Formula & Symmetry & System & Functional & Remark & Result \\
\hline
SiGe oxide etching by acid hydrolysis with H$_3$O⁺(aq) (cluster Ge(OH)$_3$-OSi(OH)$_3$, Ge-O bond broken) & - & 3 additional explicit H₂O, etchant at 1 mol L⁻¹, associative reaction path & ωB97M-V/SMD//B3LYP-D4 & this method missed its lab check; probably too high, as the hydronium must stay beside the bond & activation free energy at 25 °C (largest rise from the reactants or any earlier minimum) 63.6 kJ mol⁻¹; base-10 logarithm of the per-bond Eyring rate in s⁻¹ at 25 °C and an etchant concentration of 1 mol L⁻¹ 1.7; decimal logarithm of the second-order Eyring rate coefficient per bond in dm³ mol⁻¹ s⁻¹ at 25 °C and infinite dilution 1.7 \\
Al$_5$Ni$_2$Zr & I4/mmm & (101) single crystal, in-plane transport perpendicular to [010], fully diffuse surface scattering (p = 0) & r²SCAN + a Boltzmann size-effect model & not checked against measurements; its bulk resistivity comes from a calculation that missed its lab check & resistivity at 295 K for a film thickness of 5 nm 63.8 μΩ cm; resistivity at 295 K for a film thickness of 10 nm 45.5 μΩ cm; resistivity at 295 K for a film thickness of 20 nm 35.4 μΩ cm \\
freestanding (110)-oriented ZrO$_2$ thin film 8 cation layers thick, cut from the ferroelectric orthorhombic Pca2_1 phase & - & polar c axis, coverage of 1 HF per 37 Å² on each face & r²SCAN+rVV10 & not checked against measurements & interlayer relaxation between cation layers 1 and 2 relative to the bulk (numbered from the surface, averaged over both faces) -7.8 %; interlayer relaxation between cation layers 2 and 3 relative to the bulk (numbered from the surface, averaged over both faces) 3.3 %; interlayer relaxation between cation layers 3 and 4 relative to the bulk (numbered from the surface, averaged over both faces) -1.8 %; interlayer relaxation between cation layers 4 and 5 relative to the bulk (numbered from the surface, averaged over both faces) 1.0 % \\
atomic N adsorbed on 4H-SiC(0001), with one OH on each top Si atom & - & surface concentration 1.02E14 cm-2 & r²SCAN+rVV10 & an idealized termination; at best metastable, as a reacted form is lower in r2SCAN+rVV10 & shortest non-bonded adsorbate N to surface H distance 2.57 angstrom \\
surface reaction H$_2$* + F* → HF* + H* on the Al-terminated Al$_3$Ta(110) surface & - & - & rev-vdW-DF2 & this method missed its lab check & E$_{act}$ vs. separately adsorbed reactants 1.52 eV \\
P on S's site in free-standing monolayer 1T-ZrS2 & - & - & HSE06 & a lower bound, as the guest's own compounds aren't counted; not checked against measurements & neutral-defect formation energy (zirconium-rich, P from black phosphorus) 0.41 eV; neutral-defect formation energy (sulfur-rich, P from black phosphorus) 3.05 eV \\
Mo(CO)6 adsorbed on bare Mo(110) & - & coverage 0.89 per nm², intact & vdW-DF2 & the same calculation in r2SCAN+rVV10 missed its lab check; partly dissociated, with a bond stretched by over 18% & adsorption energy, defined as E(adsorbate/surface) − E(surface) − E(free adsorbate) -2.21 eV \\
otherwise uncovered (001) face of silicon in its 2×1 reconstruction & - & band of the Si-H stretch of SiH bonded to three Si (one mode per cell) at the reacting site before the step H* + Cl* → HCl(g) (at neighbouring atoms of two dimers in one row (Si-H and Ge-Cl)), slab model with a cell area of 2.4 nm² & rev-vdW-DF2 & not checked against measurements & IR intensity per cell with the field normal to the surface 8.2 km/mol \\
CsCl-type InLa & - & r2SCAN-optimized geometry & r²SCAN+SOC + Boltzmann transport with a constant relaxation time & the same calculation in r2SCAN missed its lab check on Hall coefficients for a constant mean free path; the lattice has imaginary phonons at 295 K in one or more functionals; the mean Hall coefficient's sign depends on the scattering that is assumed & initial slope dρ_H/dB of the ordinary Hall resistivity at 295 K (negative if electron-like) -11.9 ×10⁻¹⁰ m³/C \\
amorphous SiO$_2$ with 4.1 OH per 100 Å² of surface & - & tetrakis(dimethylamido)zirconium adsorbed on a full inhibitor layer of (dimethylamino)trimethylsilane (bound by SiMe3(NMe2) + H* → SiC3H9* + C2H7N; 2.8 per nm²), 1.45 nm² periodic slab model & optB88-vdW//r²SCAN+rVV10 & not checked against measurements; one patch of a glass that a learned potential made; the slab has a lower form & molecular ΔE$_{ads}$ (negative for binding) -1.01 eV \\
amorphous oxide with a metal composition of In:Ga:Zn = 5:1:6 & - & O atom (bonded to 2 In and 2 Zn; 3.59 Å from the defect) at an O vacancy holding two H (charge 0; as two H on metals; the missing O was bonded to 2 In and 1 Ga; nearest metals Ga at 1.8 Å, In at 2.1 Å, Zn at 3.0 Å, In at 3.2 Å and Zn at 3.4 Å) & HSE06 on r²SCAN geometries & such values missed their lab check; a learned potential made the glass; includes a lasting rearrangement of the glass & ¹⁷O C_Q -1.77 MHz \\
amorphous HfO$_2$ with 6.7 OH per 100 Å² of surface & - & reaction O-H* + HfI4 → O-HfI3* + HI at a full inhibitor layer of butanethiol (bound by BuSH + OH* → C4H9S* + H2O; 3.3 per nm²), less one molecule per cell,, 10 Pa gas pressure, 1.19 nm² cell & transition-state theory on optB88-vdW//r²SCAN+rVV10 & not checked against measurements; an unconfirmed saddle; one patch of a glass that a learned potential made; with estimated vibrations & activation energy of the reaction from the adsorbed state, from the local Arrhenius slope at 250 °C 0.64 eV; log10(k/s⁻¹) from the adsorbed state at 250 °C 6.9; base-10 logarithm of the reverse rate coefficient in s⁻¹ at 250 °C 11.2; log10 of the reactive sticking coefficient at 250 °C 0.0 \\
the reaction CH3C(CH)CC(CH)CH3* + O* → CH3C(C)CC(CH)CH3* + OH* on Ru(10-11) & - & - & r²SCAN+rVV10//rev-vdW-DF2 & the same calculation in rev-vdW-DF2 missed its lab check; close to its periodic image, so may depend on the cell's size & E$_{act}$ vs. separately adsorbed reactants 1.42 eV \\
Ga$_2$O$_3$ in the amorphous phase & - & Ga atom (neighbours O at 1.83 and 1.91 Å; H at 1.56 Å; nearest metal Ga at 2.70 Å; 1.12 Å from the defect) at an O vacancy holding one H (charge 0; as H on metal; the missing O was bonded to 3 Ga; nearest metals Ga at 1.1 Å, Ga at 1.8 Å, Ga at 3.0 Å, Ga at 3.5 Å and Ga at 3.7 Å) & HSE06 on r²SCAN geometries & not checked against measurements; a learned potential made the glass; this method's Ga and In couplings were 30 to 70% too small in two measured radicals; the isotropic part lacks core polarization; this form is never the stable one in HSE06 & ⁶⁹Ga Fermi-contact hyperfine constant 56.0 MHz; smallest-magnitude principal value of the ⁶⁹Ga hyperfine tensor -20.0 MHz; ⁶⁹Ga hyperfine coupling A$_{yy}$ (intermediate-magnitude principal value) -24.0 MHz; principal ⁶⁹Ga hyperfine coupling constant of largest magnitude 213 MHz \\
beta-Si3N4 & P63/m & interstitial Ta, charge +3, spin 1, about S6 symmetry, nucleus: Si with 4 N at 1.72 to 1.75 Å, 4.55 Å from the atom with the most spin, mean of 6 alike & PBEsol on HSE06 geometries & the isotropic part lacks core polarization & isotropic part of the ²⁹Si hyperfine tensor -0.74 MHz; silicon-29 dipolar hyperfine coupling constant (A∥ − A$_{iso}$)/2 -0.12 MHz \\
(11-20) 180° domain wall in wurtzite CdSe & - & armchair IDB & HSE06 on r²SCAN+rVV10 geometries & not checked against measurements; small changes of the gap are unreliable & computed band gap E$_g$ (of a single domain, on the supercell's k-mesh) 1.53 eV; computed band gap E$_g$ (with the walls, on the supercell's k-mesh) 1.57 eV; valence band edge relative to the single-domain value 0.00 eV; conduction band edge energy referenced to the single-domain conduction band edge 0.04 eV \\
Hf$_{0.5}$Zr$_{0.5}$O$_2$ (polar orthorhombic, No. 29) doped with Sc and Nb on 12.5% and 12.5% of the cation sites respectively & - & zero pressure, single Hf$_{12}$Zr$_{12}$Sc$_4$Nb$_4$O$_{64}$ SQS realization, uniform (no nucleation or domain walls) switching through the tetragonal phase & PBEsol & not checked against measurements & ferroelectric switching barrier 52.7 meV per formula unit; end-point energy difference of the switching path (final minus initial) at fixed dopant arrangement -1.3 meV per formula unit; P$_s$ along c (ΔP/2) 55.6 μC/cm2 \\
TiAl$_3$ & I4/mmm & vacancies created by randomly removing Ti atoms, D0₂₂ structure, 12.0 defects per 100 lattice sites, i.e. 48% of the Ti sublattice & r²SCAN on PBEsol geometries & many defects may have changed form on relaxing; a cell changed shape, which a film might not allow & approximate percentage of the projected density of states at E$_F$ on Ti atoms 69 %; approximate percentage of the projected density of states at E$_F$ on Al atoms 31 % \\
amorphous oxide with a metal composition of In:Ga:Zn = 2:1:3 & - & O atom (neighbours Ga at 1.88 Å (which has 4 O), Zn at 1.98 Å (4 O), Zn at 2.12 Å (3 O), In at 2.29 Å (6 O); 2.55 Å from the defect) at an O vacancy holding two H (charge 0; as two H on metals; the missing O was bonded to 1 In, 1 Ga and 2 Zn; nearest metals Ga at 1.9 Å, Zn at 2.1 Å, Zn at 2.1 Å, In at 2.4 Å and Zn at 3.3 Å) & LAK ΔSCF on r²SCAN geometries & not checked against measurements; a learned potential made the glass & O 1s core-level shift (CLS) from the mean O binding energy in the pristine film 0.40 eV \\
self-trapped holes (a peroxide at charge +2) in amorphous InGaZnO4 of low density (4.75 g/cm³) & - & on atoms within a few Å of an O site at the top of the valence band, originally bonded to Zn at 2.00 Å, Zn at 2.07 Å, Zn at 2.18 Å, In at 2.20 Å, Fermi level at the conduction band minimum, against the perfect film & DD-PBE0 & a learned potential made the glass; not checked against measurements, and a related check on crystals missed; a single hole may be bound too weakly; one site in one model & energy of formation for charge state +1 2.78 eV \\
C$_2$H$_6$ on (110)-oriented tetragonal MoSi$_2$ with a mixed Mo/Si terminating layer & - & - & optB88-vdW//rev-vdW-DF2 & the same calculation in rev-vdW-DF2 missed its lab check on binding energies & adsorption free energy in the harmonic approximation at 200 °C and 10 Pa 0.62 eV; adsorption free energy in the harmonic approximation at 300 °C and 10 Pa 0.83 eV; adsorption free energy in the harmonic approximation at 400 °C and 10 Pa 1.03 eV \\
amorphous Ga-Zn oxide (Ga:Zn = 1:1) & - & O atom (bonded to 2 Ga and 1 Zn; to 2 Ga without the defect; 3.22 Å from the defect) at an O vacancy holding two H (charge 0; as two H on metals; the missing O was bonded to 2 Ga and 2 Zn; nearest metals Ga at 1.9 Å, Zn at 2.3 Å, Zn at 2.7 Å, Zn at 3.0 Å and Ga at 3.0 Å) & HSE06 on r²SCAN geometries & such values missed their lab check; a learned potential made the glass & ¹⁷O C_Q 5.48 MHz \\
pair of neutral Kr and Zr atoms in vacuum & - & pair energy minus the sum of the isolated-atom energies, lowest state found & scalar-relativistic r²SCAN & not checked against measurements; r2SCAN's free Zr atom has a configuration that isn't the lowest in CCSD(T) & E$_{int}$ at R = 2.8 Å 0.106 eV; E$_{int}$ at R = 3 Å 0.006 eV \\
the gas-phase reaction MoCl5(NHtBu) → MoCl5 + NHtBu & - & - & PBE0-D3(BJ) & not checked against measurements & bond dissociation enthalpy at 298 K 131.7 kJ mol⁻¹; ΔS of reaction at T = 298 K and p = 1 bar 195 J/(mol K) \\